Computed values

## CsZnPO4 (cesium zinc phosphate) in Pna2_1
r²SCAN results
mass per unit volume: 4.14 g/cc
energy relative to the most stable decomposition products: -70 meV/atom
crystal binding energy relative to isolated atoms: 4.73 eV/atom

## Li4YGe2 in P4_2/mnm
r²SCAN results
heat of formation: -0.5 eV/atom

## AlB2-type yttrium diboride (21-31) surface
r²SCAN results
surface energy: 2.0 J m-2

## Cd2InBi5 in Cm
r2SCAN+rVV10 results
mass per unit volume: 9.72 g/cc
energy relative to the most stable decomposition products: 105 meV/atom
crystal binding energy relative to isolated atoms: 2.16 eV/atom
DOS at the Fermi level: 0.40 per eV per atom

## CuAuTe2Se2 in P2/c
r2SCAN+rVV10 results
mass per unit volume: 7.73 g/cc
energy relative to the most stable decomposition products: 47 meV/atom
crystal binding energy relative to isolated atoms: 3.12 eV/atom

## Sc2Hf3Ge4 (010) surface in Pnma
r²SCAN results
work function Φ: 4.8 eV

## Cu2CdSnTe2S2 in C2
r2SCAN+rVV10 results
mean linear thermal expansion coefficient at 300 K within the full quasi-harmonic approximation (r2SCAN): 8.8 ppm/°C
percentage of the positive CTE contribution offset by negative-Grüneisen modes at 300 K (r2SCAN): 22 %

## LaNbGe3 in P6_3/mmc
r2SCAN+rVV10 results
cell volume per atom: 21 Å^3/atom

## Ca2Al3Sn in Cm
r²SCAN results
computed band gap: 0.0 eV

## half-Heusler titanium nickel tin in F-43m
HSE06 results
computed minimum direct band gap: 1.59 eV

## NiS3O9 in Cc
r2SCAN+U results
total magnetic moment per atom: 0.0 μB per atom

## Sc7Cl12 in R3
r²SCAN results
shear modulus: 23 GPa
elastic modulus (E): 56 GPa

## Ba4SI3 in P2/c
r²SCAN results
degree of current spin polarization (negative when minority-spin dominated): 0.00 %
smallest principal plasma frequency: 1.93 eV
maximum plasma frequency over all directions: 2.64 eV
product of bulk resistivity and electron mean free path: 42.0 10⁻¹⁶ Ω m²
ρ × λ (best axis): 32.9 10⁻¹⁶ Ω m²
product of bulk resistivity and mean free path along the least favourable axis: 53.1 10⁻¹⁶ Ω m²

## Mg3CdSe4 in P-43m
r2SCAN+rVV10 results
mass per unit volume: 3.91 g/cc
energy relative to the most stable decomposition products: 19 meV/atom
crystal binding energy relative to isolated atoms: 3.47 eV/atom

## Sr2MnRuO6 in I4/m, (112) surface
r²SCAN results
surface energy: 1.3 J m-2

## B20 RuGe in P2_13, temperature: 300
Boltzmann equation in PET-MAD, on a structure that the potential relaxed and DFT didn't results
average phonon thermal conductivity at 300 K from Boltzmann transport with an ML potential: 6.51 W m-1 K-1
lattice thermal conductivity (LTC) along the highest-LTC direction, MLFF-based BTE, 300 K: 6.51 W m-1 K-1
Boltzmann-transport lattice thermal conductivity κl along the poorest-conducting direction at 300 K from a machine-learned force field: 6.51 W m-1 K-1
MLIP-based Boltzmann-transport lattice thermal conductivity anisotropy (highest/lowest direction) at 300 K: 1.00
isotropic average of κl at 300 K in the absence of isotopic disorder (MLFF-based Boltzmann transport calculation): 6.70 W m-1 K-1
average phonon linewidth-to-frequency ratio at 300 K from the Boltzmann transport equation with a machine-learned interatomic potential: 1.08 %